Simulation summary

When a shorted capacitor of polar (Pca21) Hf0.5Zr0.5O2 (001) on Ti-ended TiN(111) and under Ta(110) (8 cation planes thick, ordered alloy, rock-salt TiN and bcc Ta strained to fit the film, abrupt single-domain model, polarization counted from cubic fluorite, polarized away from the top interface, at the interface that the polarization points away from) is calculated with r2SCAN+rVV10 (remark: not checked against measurements; the film became distorted at an interface), the areal density of contacts from the film's O to the electrode's Ta is 22.7 per nm², the shortest length of contacts from the film's O to the electrode's Ta is 2.09 Å, the mean length of contacts from the film's O to the electrode's Ta is 2.22 Å, the areal density of contacts from the film's Hf to the electrode's Ta is 17.7 per nm², the shortest length of contacts from the film's Hf to the electrode's Ta is 2.90 Å and the mean length of contacts from the film's Hf to the electrode's Ta is 3.63 Å.